## CHCHCCHCH* on Ni(111)
RPBE//rev-vdW-DF2 results
remark: the same calculation in rev-vdW-DF2 missed its lab check
formation energy (against CH4(g) and H2(g)): 7.04 eV

## gaseous SiH(NiPr2)⁻, doublet, anion of: (diisopropylamido)hydridosilicon
ωB97X-D3(BJ) results
remark: more diffuse functions might bind the anion more
Si-H distance (center to ligand): 1.544 Å
Si-N distance: 1.806 Å
H-Si-N angle: 96 degrees

## amorphous gallium-zinc oxide (1:5 Ga:Zn), O atom (neighbours Ga at 1.87 Å (which has 4 O), Zn at 1.91 Å (3 O), Zn at 2.07 Å (4 O), Zn at 2.10 Å (4 O); 2.84 Å from the defect) at an O vacancy (charge +2; the missing O was bonded to 4 Zn; nearest metals Zn at 1.9 Å, Zn at 2.4 Å, Zn at 2.7 Å, Zn at 2.8 Å and Ga at 3.1 Å)
r2SCAN meta-GGA results
remark: such values missed their lab check; a learned potential made the glass; includes a lasting rearrangement of the glass
quadrupole coupling C_Q of ¹⁷O: 2.60 MHz
field-gradient asymmetry η: 0.20

## diamond cubic Si (Fd-3m), Nb on Si's site, charge -1, spin 1, about Td symmetry, nucleus: Nb with 4 Si at 2.50 Å, part of the defect and with the most spin
DD-PBE0 on HSE06 geometries results
remark: transition-metal guests' couplings missed their lab check; much of the isotropic part may be the PAW potential's error; the PAW potential put a test molecule's isotropic part far off; the orbital term is left out, and may be large
isotropic ⁹³Nb hyperfine coupling a: -9.70 MHz

## pristine NiAl(110), Si atom (bonded to 2 Cl, and to 2 Ni of the surface) of intact adsorbed SiCl2, coverage 1.08 per nm²
PBEsol ΔSCF on r2SCAN+rVV10 geometries results
remark: its lab check passed, but had no case like this
core-level Si 2p3/2 binding energy (from the Fermi level, calibrated to one measured line): 100.59 eV

## gas-phase dissociative ionization e⁻ + SnMe3(NC4H8) → SnMe2(NC4H8) + CH3⁺ + 2 e⁻, ligand: pyrrolidino
r2SCAN-D4//ωB97X-D3(BJ) results
remark: not checked against measurements
thermochemical threshold energy at 0 K: 12.63 eV

## SrZnSi (P63/mmc), r2SCAN structure
HSE06 hybrid DFT results
ballistic conductance per area (across the (0001) plane): 0.0288 ×10¹⁵ S/m²
ballistic conductance per area (across the (10-10) plane): 0.0683 ×10¹⁵ S/m²
ballistic conductance per area (across the (11-20) plane): 0.0685 ×10¹⁵ S/m²
ballistic conductance per area (across the (10-11) plane): 0.0647 ×10¹⁵ S/m²

## amorphous gallium-zinc oxide (1:1 Ga:Zn), O atom (bonded to 1 Ga and 3 Zn; 3.01 Å from the defect) at interstitial H (charge +1; as a hydroxyl; nearest metals Ga at 2.2 Å, Zn at 2.4 Å, Zn at 2.5 Å, Zn at 2.6 Å and Ga at 2.7 Å)
LAK on r2SCAN geometries results
remark: such values missed their lab check; a learned potential made the glass
quadrupole coupling C_Q of ¹⁷O: 2.37 MHz

## gaseous Pt(CO)2(PH3), name: dicarbonyl(phosphine)platinum
ωB97X-D3(BJ) results
zero-point energy: 1.179 eV

## clean (001) surface of GaAs in the c(4×4)β structure, neutral Sb atom on As's site, 1.28 nm² cell
RPBE//r2SCAN+rVV10 results
remark: r2SCAN+rVV10 missed its lab check
segregation energy from the eighth atomic layer to the top atomic layer (negative if favourable): -0.77 eV
segregation energy from the eighth atomic layer to the second atomic layer (a fourfold site next to two anions) (negative if favourable): -0.36 eV
segregation energy from the eighth atomic layer to the second atomic layer (a threefold site next to one anion) (negative if favourable): -0.46 eV
segregation energy from the eighth atomic layer to the fourth atomic layer (negative if favourable): -0.17 eV
segregation energy from the eighth atomic layer to the sixth atomic layer (negative if favourable): 0.02 eV

## Cl-adsorbed AlN(10-10) (θ = 4.3 Cl/nm², initially adsorbate-free surface), reaction Cl(g) → Cl(surface), 0.93 nm² cell
HSE06//r2SCAN+rVV10 results
remark: not checked against measurements; a rebuilt layer, which a real surface needn't reach
mean reaction energy (from zero up to this coverage): -3.17 eV

## α-cristobalite SiO2(101) with 4.9 NH2 per nm², band of the rock of CH3 bonded to C (mixed with the C-C stretch of CH3 bonded to C; the 3rd highest in wavenumber of 4 such; 2 modes per cell) at the reacting site after the step N-H* + Hf(NEtMe)4 → N-Hf(NEtMe)3* + HNEtMe, 1.6 nm² cell
DFT (PBEsol) results
remark: not checked against measurements; one of several forms of this termination; the product may have lower forms; rough, from few k-points
infrared intensity (per cell, summed over both in-plane directions): 120 km/mol

## amorphous gallium-zinc oxide (1:2 Ga:Zn), Ga atom (neighbours O at 1.92, 1.93, 1.95 and 1.97 Å; H at 1.68 Å; nearest metal Zn at 2.96 Å; 1.68 Å from the defect) at an O vacancy holding one H (charge +1; as H on metal; the missing O was bonded to 1 Ga and 3 Zn; nearest metals Ga at 1.8 Å, Zn at 1.9 Å, Zn at 2.4 Å, Zn at 3.0 Å and Zn at 3.2 Å)
r2SCAN ΔSCF results
remark: not checked against measurements; a learned potential made the glass; without the cell's charged background, about 0.2 eV higher per unit of positive charge
core-level Ga 2p binding-energy shift (relative to its element's mean in the defect-free film): -0.02 eV

## monoclinic ZrO2 (P21/c), S migration by the vacancy mechanism, path: the lowest for long-range travel within one plane, on O's site, paired with a vacancy of O, charge +2
DFT (PBEsol) results
remark: not checked against measurements
migration barrier: 2.27 eV

## reaction Ti(CH3)Cl3(g) + 9/2 [Al(CH3)2Cl]2(g) → Al3Ti(s) + 6 Al(CH3)Cl2(g) + 13 CH3(g)
r2SCAN+rVV10//rev-vdW-DF2 results
remark: this method missed its lab check, putting depositions too far uphill
electronic reaction energy: 27.05 eV
reaction free energy with each gas at 1 bar (200 °C): 16.09 eV
reaction free energy with each gas at 1 bar (300 °C): 14.11 eV
reaction free energy with each gas at 1 bar (400 °C): 12.15 eV

## cristobalite-like germanium(IV) selenide (I-42d, #122), Ga-on-Ge substitution
r2SCAN+rVV10 results
unpaired electrons (charge +1): 0.0
unpaired electrons (charge 0): 1
unpaired electrons (charge -1): 0.0

## F on O's site in amorphous In-Ga-Zn oxide (In:Ga:Zn = 1:4:1), at an O site originally bonded to Ga at 1.81 Å, Ga at 1.91 Å, In at 2.12 Å
HSE06 (relaxed in HSE06) results
remark: a learned potential made the glass; not checked against measurements; one site in one model
transition level below conduction band (+1/-1): -0.79 eV

## pair of neutral C and Cr atoms in vacuum, lowest electronic state found
scalar-relativistic r2SCAN results
highest occupied orbital energy (0.1 Å apart): -4.90 eV
highest occupied orbital energy (0.125 Å apart): -5.00 eV
highest occupied orbital energy (0.15 Å apart): -5.10 eV
highest occupied orbital energy (0.2 Å apart): -5.22 eV
highest occupied orbital energy (0.25 Å apart): -5.30 eV
highest occupied orbital energy (0.3 Å apart): -4.12 eV

## pair of neutral Fe and Sn atoms in vacuum, lowest electronic state found, head-on collision, by centre-of-mass energy
scalar-relativistic MP2 results
remark: not checked against measurements; less sure, as one determinant describes the pair poorly; far from CCSD(T), as second order isn't enough
distance of closest approach (at 30 eV): 1.357 Å

## amorphous InGaZnO4, O atom (bonded to 1 In and 2 Ga; 3.15 Å from the defect) at an O vacancy (charge 0; the missing O was bonded to 2 Ga and 1 Zn; nearest metals Ga at 1.6 Å, Ga at 1.6 Å, Zn at 2.0 Å, Zn at 3.8 Å and In at 3.8 Å)
r2SCAN meta-GGA results
remark: such values missed their lab check; a learned potential made the glass
quadrupole coupling C_Q of ¹⁷O: 5.73 MHz
field-gradient asymmetry η: 0.48

## P42/nmc tetragonal Hf₀.₅Zr₀.₅O₂ containing 6.25% cerium on the metal sites, clamped to the polar phase's (001) plane at 0% biaxial strain, in its own lowest orientation, one quasi-random Hf15Zr15Ce2O64 cell
DFT-LDA results
remark: not checked against measurements
shortest edge of the pseudocubic cell: 5.025 Å
middle edge of the pseudocubic cell: 5.031 Å
longest edge of the pseudocubic cell: 5.215 Å

## α-aluminum(III) oxide, Ge–C complex (Ge_Al–C_Al), charge +2
r2SCAN meta-GGA results
remark: such values missed their lab check
initial-state O 1s binding-energy shift from the perfect crystal (mean over 3 atoms 1.7 Å from the defect's centre): 0.33 eV
initial-state O 1s binding-energy shift from the perfect crystal (mean over 3 atoms 2.1 Å from the defect's centre): 3.24 eV
initial-state O 1s binding-energy shift from the perfect crystal (mean over 3 atoms 3.1 Å from the defect's centre): 0.85 eV
initial-state O 1s binding-energy shift from the perfect crystal (mean over 3 atoms 4.2 Å from the defect's centre): 0.81 eV
initial-state O 1s binding-energy shift from the perfect crystal (mean over 2 atoms 4.3 Å from the defect's centre): 0.88 eV

## fluorine incorporated in place of oxygen in an amorphous In-Ga-O network (In-to-Ga ratio of 1 to 2), at an O site originally bonded to Ga at 1.85 Å, In at 2.12 Å, In at 2.19 Å, Ga at 2.21 Å
HSE06 (relaxed in HSE06) results
remark: a learned potential made the glass; not checked against measurements; one site in one model; the ion has left its site, so it's more like an interstitial near a neutral vacancy
transition level below conduction band (+1/-1): -0.54 eV

## gas-phase reaction InH2Et → InH + C2H6
ωB97M(2)//PBE0-D3(BJ) results
remark: not checked against measurements
reaction enthalpy at 298 K: -29.9 kJ/mol